First-principles data

| Compound | Space group | System | Theory | Remark | Defect formation energy [eV] |
|---|---|---|---|---|---|
| monoclinic In₃NAsSb | Cm, no. 8 | neutral In vacancy (V_In) (site 2 of 3), 36-atom cell, from the pure elements | MS1 | doubtful: it includes the strain energy of another functional's geometry | 1.7 |
| monoclinic HfSeTe | Cm, no. 8 | neutral antisite Hf on the Te sublattice (Hf_Te) (site 3 of 3), 27-atom cell, from the pure elements | r2SCAN+D3(BJ) | - | 3.5 |